Computed values

[r²SCAN] iridium dinitride (IrN₂) (space group P2₁/c), Co interstitial (Coᵢ) (remark: may include the filling of a band, with the framework broken): binding energy of one added Co atom = -5.90 eV